Calculated properties

a-Ga-Zn-O (cation ratio Ga:Zn = 1:1), Ga atom (bonded to 4 O; 2.60 Å from the defect) at interstitial H (charge +1; as a hydroxyl; nearest metals Zn at 2.3 Å, Ga at 2.3 Å, Zn at 2.4 Å, Ga at 2.6 Å and Ga at 2.6 Å) / r2SCAN meta-GGA (remark: not checked against measurements; a learned potential made the glass; without the cell's charged background, about 0.2 eV higher per unit of positive charge; with the core hole its sign may differ) / Ga 1s BE shift (initial state only) vs. mean Ga BE of the defect-free film -0.18 eV / initial-state ΔBE(Ga 1s) vs. the same atom without the defect 0.23 eV